Computed values

TiVMo2N4 (P3m1), (11-20) surface, 7.0 Å film; r²SCAN; surface energy: 2.57 J m⁻²
(001)-oriented CuSi4Zr2 surface (Cmcm, orthorhombic), 9.2 Å film; r²SCAN+D3(BJ)-ATM; work function φ: 4.39 eV